Simulation summary

| Compound | Case | Method | Result |
|---|---|---|---|
| w-AlN:In with In at 8.33% of cation sites | (0001)-oriented film at 0% biaxial strain, single Al44In4N48 special quasirandom structure | r2SCAN+rVV10 | ECN(Al) 4.0; average bond length l_av of Al 1.895 Å; ECN(In) 4.0; average bond length l_av of In 2.106 Å; ECN(N) 3.9; average bond length l_av of N 1.903 Å |
| w-AlN:Sc with Sc at 25% of cation sites | (0001)-oriented film at 0% biaxial strain, single Al36Sc12N48 special quasirandom structure | r2SCAN+rVV10 | ECN(Al) 4.0; average bond length l_av of Al 1.902 Å; ECN(Sc) 4.0; average bond length l_av of Sc 2.072 Å; ECN(N) 3.8; average bond length l_av of N 1.930 Å |